Computed values

tetragonal Zr₂Pt₂GaSb (I4̄2d, tetragonal) by DFT (PBEsol) => wavenumber of the lowest-lying optical phonon at the Brillouin zone centre (negative if imaginary) 97.91 cm-1